Task: estimate the DFT-r2SCAN result for AcAlO6W (P-31c).
Answer: formation energy -3.09 eV/atom

Task: estimate the r²SCAN+rVV10 result for C18H14N2O2S2 (P21/c).
Answer: formation energy -0.06 eV/atom

Task: estimate the DFT-r2SCAN result for As3PS2Y6 (C2/m).
Answer: formation energy -2.02 eV/atom

Q: What does DFT-r2SCAN give for BaCaO6Os (P312)?
A: The formation energy is -2.05 eV/atom.